DFT results

Calculations on hexagonal Cs6PtTe2 (P-62m, No. 189) with derived from perturbation theory for the dielectric response (r²SCAN) yield a highest principal index of refraction of 2.10 and a mean Born dynamical charge on Pt of -2.04 e.

Calculations on K3SbTe3 (P213) with derived from perturbation theory for the dielectric response (r²SCAN) yield a highest principal index of refraction of 2.20 and a mean Born dynamical charge on Sb of 1.66 e.

Calculations on orthorhombic MoO2Cl2·H2O (Pmn2_1, No. 31) with derived from perturbation theory for the dielectric response (r²SCAN) yield a highest principal index of refraction of 1.99 and a largest principal component of the Born dynamical charge on molybdenum of 6.70 e.

Calculations on cubic RbSbTe2 (Fd-3m, No. 227) with derived from perturbation theory for the dielectric response (r²SCAN) yield a highest principal index of refraction of 3.44 and a mean Born dynamical charge on Sb of 5.36 e.

With derived from perturbation theory for the dielectric response (r²SCAN), we obtain for rhombohedral ScCl3 (R-3, No. 148) a highest principal index of refraction of 1.86 and a largest principal component of the Born dynamical charge on scandium of 3.91 e.

With derived from perturbation theory for the dielectric response (r²SCAN), we obtain for beta′-MoO3 (P21/c) a highest principal index of refraction of 2.44 and a largest principal component of the Born dynamical charge on molybdenum of 8.28 e.

With derived from perturbation theory for the dielectric response (r²SCAN), we obtain for orthorhombic TlAgTe (Pnma, No. 62) a highest principal index of refraction of 4.06 and a mean Born dynamical charge on Tl of 2.49 e.

Calculations on trigonal Pd3P2S8 (P-3m1, No. 164) with derived from perturbation theory for the dielectric response (r²SCAN) yield a highest principal index of refraction of 2.57 and a mean Born dynamical charge on Pd of 0.15 e.

With derived from perturbation theory for the dielectric response (r²SCAN), we obtain for monoclinic ZrBr2 (C2/m, No. 12) a highest principal index of refraction of 4.57 and a largest principal component of the Born dynamical charge on zirconium of 2.29 e.

With derived from perturbation theory for the dielectric response (r²SCAN), we obtain for NaTaN2 (R-3m) a highest principal index of refraction of 3.11 and a largest principal component of the Born dynamical charge on tantalum of 8.71 e.

With derived from perturbation theory for the dielectric response (r²SCAN), we obtain for tetragonal ZrCl4 (I4_1/amd, No. 141) a highest principal index of refraction of 2.20 and a largest principal component of the Born dynamical charge on zirconium of 5.90 e.

Calculations on orthorhombic PbZrS3 (Pnma, No. 62) with derived from perturbation theory for the dielectric response (r²SCAN) yield a highest principal index of refraction of 3.04 and a largest principal component of the Born dynamical charge on zirconium of 6.84 e.

Calculations on Pb2PoSe (R-3m) with derived from perturbation theory for the dielectric response (r²SCAN) yield a highest principal index of refraction of 5.00 and a mean Born dynamical charge on Pb of 5.64 e.

Calculations on demicheleite-(Br) (BiSBr) (Pnma) with derived from perturbation theory for the dielectric response (r²SCAN) yield a highest principal index of refraction of 2.99 and a mean Born dynamical charge on Bi of 4.24 e.

With derived from perturbation theory for the dielectric response (r²SCAN), we obtain for orthorhombic KScCl4 (Cmcm, No. 63) a highest principal index of refraction of 1.73 and a largest principal component of the Born dynamical charge on scandium of 4.18 e.

With derived from perturbation theory for the dielectric response (r²SCAN), we obtain for trigonal Pb3TeSe2 (P-3m1, No. 164) a highest principal index of refraction of 4.43 and a mean Born dynamical charge on Pb of 5.13 e.

With derived from perturbation theory for the dielectric response (r²SCAN), we obtain for orthorhombic Cs2PtTe2 (Immm, No. 71) a highest principal index of refraction of 2.98 and a mean Born dynamical charge on Pt of 0.04 e.

Calculations on galena (PbS) (Fm-3m) with derived from perturbation theory for the dielectric response (r²SCAN) yield a highest principal index of refraction of 3.79 and a mean Born dynamical charge on Pb of 4.47 e.

With derived from perturbation theory for the dielectric response (r²SCAN), we obtain for cubic ScPdP (F-43m, No. 216) a highest principal index of refraction of 3.84 and a mean Born dynamical charge on Pd of -2.00 e.

With derived from perturbation theory for the dielectric response (r²SCAN), we obtain for rhombohedral BiInTe3 (R3m, No. 160) a highest principal index of refraction of 3.69 and a mean Born dynamical charge on In of 2.69 e.